Computed values

InGaZnO$_{4}$ (amorphous, low density, 5.24 g/cm³), Ga atom (bonded to 4 O at 1.81 to 1.89 Å), pristine structure from quench run 6 by HSE06 on r2SCAN geometries (remark: such values missed their lab check; a learned potential made the glass) -> C_Q (e²qQ/h) of ⁷¹Ga 14.3 MHz